DFT results

We ran HSE06 hybrid DFT on Mg on Si's site next to Sc on Si's site in 4H-SiC (space group P63mc) (4H polytype, charge -1, spin 1, on the hexagonal site of Si and the quasi-cubic site of Si, about C1 symmetry, nucleus: Si with 4 C at 1.80 to 1.89 Å, 1.8 Å from the atom with the most spin) (remark: the ground state is unsure; the isotropic part lacks core polarization) and found that its ²⁹Si isotropic hf coupling (A_xx + A_yy + A_zz)/3 is 14.7 MHz and its A_dip(²⁹Si) (A∥ = A_iso + 2A_dip) is 0.23 MHz.